- monoclinic Na<sub>3</sub>TiCo<sub>2</sub>O<sub>6</sub> (space group C2/m): SevenNet-0 (machine-learned potential) (remark: doubtful: the cell and its end members may not have kept one structure) energy of mixing from NaCoO2 and NaTiO2 in the R-3m structure -179.2 meV/atom